Simulation summary

* mitrofanovite Pt$_{3}$Te$_{4}$, $\mathrm{Cd_{Pt}}$ center (next to 3 Pt and 3 Te), 1 in 12: TM density of states within about 0.4 eV of the Fermi level 0.350 states/eV per atom
* BSe (boron monoselenide) in R3m, nanosheet, 2 layers: PBEsol+D3(BJ) calculated smallest direct gap 3.015 eV
* FeCoAl in P3m1, neutral $\mathrm{V_{Fe}}$ center (8-fold site), 36-atom cell: r2SCAN mean outward shift of the defect site's first shell of neighbours -0.251 Å, largest shift of a host atom 0.606 Å
* NpCuPO in P4/nmm, neutral O vacancy, 32-atom cell: vdW-DF2 density of states within about 0.4 eV of the Fermi level 0.822 states/eV per atom, spin polarisation near the Fermi level 90.42 %, net spin moment of the cell 26.27 μB, largest spin moment on one atom 3.362 μB
* Ir$_{2}$Al$_{8}$Ge in C2/m, $\mathrm{Sn_{Al}}$ center (15-fold site), 4.17% Sn: HSE03 density of states within about 0.4 eV of the Fermi level 0.199 states/eV per atom
* Cd2SnO4 in Pbam, Be substituting for Sn, 1 in 4: AK13 calculated gap between filled and empty levels 0.104 eV
* Ti$_{5}$GeSi$_{2}$ in Ama2: r2SCAN density of states within about 0.4 eV of the Fermi level 0.646 states/eV per atom
* Co7Pt in Fm-3m, Cu substituting for Pt, 1 in 4: r2SCAN lattice constant a 7.145 Å, mean distance from the doped site to its 12 nearest neighbours 2.494 Å, change in volume per atom -1.484 %
* 4H-zinc sulfide: r2SCAN lattice constant a 3.809 Å, lattice constant c 12.47 Å [experimental value: a = 3.82, c = 12.48 Å (4H)]
* Sc$_{4}$Ag$_{2}$MgCu in Amm2: SOGGA11 density of states within about 0.4 eV of the Fermi level 0.877 states/eV per atom
* AuAg$_{2}$ in Fddd, $\mathrm{Pd_{Au}}$ center, 1 in 8: rev-vdW-DF2 density of states within about 0.4 eV of the Fermi level 0.306 states/eV per atom
* Y$_{3}$Ru$_{3}$Ga$_{8}$ in C2/m, neutral $\mathrm{Ga_{i}}$ center, 28-atom cell, from the pure elements: r2SCAN+SOC (remark: doubtful: it includes the strain energy of another functional's geometry) formation energy 1.66 eV
* PdAu$_{9}$Ag$_{2}$ in P4/mmm: LDA density of states within about 0.4 eV of the Fermi level 0.299 states/eV per atom
* Pt$_{2}$AuCu$_{5}$ in I4/mmm: PET-OMAD-S (machine-learned potential) shear modulus (Hill average) 56.24 GPa, Young's modulus (Hill average) 152.3 GPa, elastic constant C11 264.0 GPa, elastic constant C12 109.9 GPa, elastic constant C13 156.2 GPa, elastic constant C33 197.6 GPa
* TiTaCo4Pt2 in Pmm2, neutral Co vacancy (site 3 of 4), 32-atom cell, from the pure elements: r2SCAN (remark: doubtful) formation energy 2.08 eV
* BaPt$_{2}$Zn$_{4}$ in P4$_{2}$/mnm, $\mathrm{Pd_{Pt}}$ center, 1 in 8: PBEsol substitution energy 0.26 eV
* La$_{8}$GeSe$_{7}$ in I4/mmm, neutral $\mathrm{Ge_{Se}}$ center (site 1 of 3), 32-atom cell, from the pure elements: PBEsol formation energy 1.97 eV
* AgZnAsO$_{4}$ in I-4: LDA (remark: doubtful: it includes the strain energy of another functional's geometry) formation energy -1.27 eV/atom
* Zr10Si7 in P-31m, neutral C interstitial, 34-atom cell: r2SCAN largest shift of a host atom 0.181 Å
* Ba$_{2}$Ta$_{2}$O$_{7}$ in C2/m, (110) surface, 6.2 Å film: r2SCAN electron affinity 1.78 eV
* CaCoF$_{4}$ in I4$_{1}$/a: r2SCAN+rVV10 largest spin moment on one atom 2.653 μB
* Zr$_{2}$TaNbTe$_{8}$ in P-3m1, neutral $\mathrm{V_{Te}}$ center (site 3 of 4), 36-atom cell, from the pure elements: r2SCAN (remark: doubtful: it includes the strain energy of another functional's geometry) formation energy 2.52 eV
* Hf2ZrC3 in P-3m1, neutral Zr vacancy, 36-atom cell: r2SCAN density of states within about 0.4 eV of the Fermi level 0.283 states/eV per atom
* ZnIn2S4 in P-42m: PBEsol formation energy -0.64 eV/atom
* FeCo$_{5}$Ni$_{12}$ in Cmmm, (100) surface, 10.4 Å film: r2SCAN+rVV10 magnetic moment 1.14 μB/atom
* BaZn2Sb2 in Pnma, (010) surface, 9.0 Å film: PBEsol surface energy 0.53 J/m2
* RbBrF in I4/mmm: LDA shear modulus (Hill average) 11.57 GPa, Young's modulus (Hill average) 30.86 GPa, Poisson's ratio (Hill average) 0.334, longitudinal speed of sound in a polycrystal 3.323 km/s, transverse speed of sound in a polycrystal 1.659 km/s, elastic Debye temperature 191.3 K
* NiSn$_{6}$Bi in C2/m, (110) surface, 17.1 Å film: LDA (remark: doubtful: it includes the strain energy of another functional's geometry) surface energy 0.64 J/m2
* Heusler Co$_{2}$MnGa in Fm-3m, $\mathrm{Ni_{Co}}$ center, 1 in 16: r2SCAN lattice constant a 5.684 Å, mean distance from the doped site to its 8 nearest neighbours 2.478 Å, change in volume per atom 0.325 %
* Ba$_{2}$Pt$_{5}$Au$_{5}$ in Pmmm, $\mathrm{Ca_{Ba}}$ center (next to 6 Au and 12 Pt), 1 in 4: r2SCAN+SOC density of states within about 0.4 eV of the Fermi level 0.462 states/eV per atom
* CdMo$_{11}$Ir$_{4}$ in Immm, close pair: HSEsol (remark: doubtful: it includes the strain energy of another functional's geometry) interaction energy of the pair (negative for attraction) -0.198 eV
* Ba2Au5Ag5 in Pmmm, neutral Ag vacancy (next to 3 Ag and 5 Au), 24-atom cell, from the pure elements: PBEsol formation energy 0.81 eV